Calculated properties

- (1 1 0) CdPt2Zn surface [#123], 6.1-Å-thick slab: PBEsol DOS near E_F (about ±0.2 eV) 0.299 states/eV per atom
- (1 0 1) cupric oxide surface [#131], 10.1-Å-thick slab: revPBE+D3(BJ) DOS near E_F (about ±0.2 eV) 0.599 states/eV per atom
- petříčekite (copper diselenide), (0 1 0) surface plane, 15.6-Å-thick slab: PBEsol DOS near E_F (about ±0.2 eV) 0.556 states/eV per atom
- As3Ga5InSb3 [#8]: SevenNet-l3i5 (machine-learned potential) Hill shear modulus 21.77 GPa, Young's modulus E in the Hill approximation 55.88 GPa